harmonic transition-state theory on RPBE//rev-vdW-DF2 predicts that the reaction Mo((CH3)3CN)2* + O* → Mo(CH3C(CH2)(CH3)N)((CH3)3CN)* + OH* on Mo(321) has a log10 of the forward rate constant in s⁻¹ at 200 °C, per site at unit coverages of 2.3, a log10 of the forward rate constant in s⁻¹ at 300 °C, per site at unit coverages of 4.1, a log10 of the forward rate constant in s⁻¹ at 400 °C, per site at unit coverages of 5.4 and a log10(k<sub>rev</sub>/s⁻¹) at 300 °C, per site at unit coverages of 0.9.

harmonic transition-state theory on RPBE//rev-vdW-DF2 gives the dissociation of adsorbed CHCCHCHC into adsorbed CCHCHC and CH on Si-terminated C49 TiSi<sub>2</sub>(021) (lattice parameters a < c < b) (remark: the barrier may be too low, as DFT didn't follow the whole path) a log10(k<sub>f</sub>/s⁻¹) at 200 °C of -2.1, a log10(k<sub>f</sub>/s⁻¹) at 300 °C of 0.7, a log10(k<sub>f</sub>/s⁻¹) at 400 °C of 2.6 and a log10(k<sub>rev</sub>/s⁻¹) at 300 °C, per site at unit coverages of -1.6.

harmonic transition-state theory on rev-vdW-DF2 predicts that *IrF<sub>6</sub> + *Al → *IrF<sub>5</sub> + *AlF on Ir(111) (remark: this method missed its lab check on barriers; the barrier may be too low, as DFT didn't follow the whole path) has a log10 of the forward rate constant in s⁻¹ at 200 °C, per site at unit coverages of 11.9, a log10 of the forward rate constant in s⁻¹ at 300 °C, per site at unit coverages of 12.0, a log10 of the forward rate constant in s⁻¹ at 400 °C, per site at unit coverages of 12.1 and a log10(k<sub>rev</sub>/s⁻¹) at 300 °C, per site at unit coverages of -15.5.

harmonic transition-state theory on RPBE//rev-vdW-DF2 predicts that the reaction Zn(Me-amd)* → Zn* + Me-amd* on Ru(0001) (Me-amd: N,N'-dimethylacetamidinate) has a log10(k<sub>f</sub>/s⁻¹) at 200 °C of 12.3, a log10(k<sub>f</sub>/s⁻¹) at 300 °C of 12.3, a log10(k<sub>f</sub>/s⁻¹) at 400 °C of 12.3 and a log10(k<sub>rev</sub>/s⁻¹) at 300 °C, per site at unit coverages of 8.5.

harmonic transition-state theory on RPBE//rev-vdW-DF2 gives the reaction CH3CH(CH)OH* → CH3C(CH)OH* + H* on Rh(111) a log10(k<sub>f</sub>/s⁻¹) at 200 °C of 9.8, a log10(k<sub>f</sub>/s⁻¹) at 300 °C of 10.4, a log10(k<sub>f</sub>/s⁻¹) at 400 °C of 10.9 and a log10(k<sub>rev</sub>/s⁻¹) at 300 °C, per site at unit coverages of 8.1.

harmonic transition-state theory on optB88-vdW//rev-vdW-DF2 predicts that the reaction Al(N(CH3)2)2Cl* → Al(N(CH3)2)2* + Cl* on Al/Sc-terminated Al3Sc(111) (remark: the same calculation in rev-vdW-DF2 missed its lab check on barriers) has a log10(k<sub>f</sub>/s⁻¹) at 200 °C of 9.1, a log10(k<sub>f</sub>/s⁻¹) at 300 °C of 10.0, a log10(k<sub>f</sub>/s⁻¹) at 400 °C of 10.6, a log10(k<sub>rev</sub>/s⁻¹) at 300 °C, per site at unit coverages of 8.9 and a reactive sticking coefficient at 300 °C (log10) of 0.0.